Calculated properties

Task: estimate the r2SCAN with semicore states result for a Zn atom (bonded to 4 O at 1.93 to 2.08 Å) in amorphous In-Zn oxide (In:Zn = 1:1) (defect-free, quenched sample 7) (remark: such values missed their lab check; a learned potential made the glass).
Answer: quadrupole coupling C_Q of ⁶⁷Zn 22.1 MHz